{"compound": "elementary step HCO* + * → CO* + H* on Mo(321)", "method": "rev-vdW-DF2", "remark": "this method missed its lab check", "forward barrier E_a,fwd, referenced to the adsorbed reactant [eV]": 0.56}
{"compound": "the reaction Al(N(CH3)3)* → Al* + N(CH3)3* on W(110)", "method": "rev-vdW-DF2", "remark": "this method missed its lab check; the barrier may be too low, as DFT didn't follow the whole path", "forward barrier E_a,fwd, referenced to the adsorbed reactant [eV]": 1.00}
{"compound": "*IrI₃ → *IrI₂ + *I on the Al/Ir-terminated IrAl(110) facet", "method": "rev-vdW-DF2", "remark": "this method missed its lab check", "forward barrier E_a,fwd, referenced to the adsorbed reactant [eV]": 0.07}
{"compound": "the reaction cyclo[CH(SiH3)CHCHCHCH]* → cyclo[CH(SiH2)CHCHCHCH]* + H* on Si-terminated CoSi2(111)", "method": "RPBE//rev-vdW-DF2", "remark": "DFT didn't follow the whole path; the reactant is unbound in this method, so this means little", "forward barrier E_a,fwd, referenced to the adsorbed reactant [eV]": 0.75}
{"compound": "MoSi₂(10-11) surface reaction SiClF* → SiF* + Cl* (hexagonal crystal structure, Si-terminated slab)", "method": "rev-vdW-DF2", "remark": "this method missed its lab check; the surface itself rearranges", "forward barrier E_a,fwd, referenced to the adsorbed reactant [eV]": 0.44}
{"compound": "dissociation step *CHOH → *CH + *OH on the (211) facet of Rh", "method": "optB88-vdW//rev-vdW-DF2", "remark": "the same calculation in rev-vdW-DF2 missed its lab check", "forward barrier E_a,fwd, referenced to the adsorbed reactant [eV]": 0.98}
{"compound": "reaction Pt(MeCp)(CH3)3* → Pt(MeCp)(CH2)(CH3)2* + H* on Si-terminated PtSi(011) (axes b < a < c)", "method": "RPBE//rev-vdW-DF2", "forward barrier E_a,fwd, referenced to the adsorbed reactant [eV]": 1.64, "saddle-point energy with respect to the gaseous reactant [eV]": 1.71}
{"compound": "splitting of surface-bound Mo(NH₂)Cl₅ into surface-bound Mo(NH)Cl₅ and one hydrogen adatom on the (001) face of beta-Mo₂N terminated by molybdenum and nitrogen", "method": "optB88-vdW//rev-vdW-DF2", "remark": "the same calculation in rev-vdW-DF2 missed its lab check", "forward barrier E_a,fwd, referenced to the adsorbed reactant [eV]": 1.38}